Computed values

Formula  Symmetry  Theory  4d-projected local density of states at the Fermi level per eV per strontium atom  4d-projected local density of states at the Fermi level per eV per rhodium atom  3d-projected local density of states at the Fermi level per eV per zinc atom
Sr3RhZn  Pmmn, no. 59  r2SCAN meta-GGA  0.58  0.26  0.006